Calculated properties

Crystal; Space group; Method; Average volume per atom [Å^3/atom]
NaCaSb; P4/nmm, No. 129; r²SCAN+rVV10; 34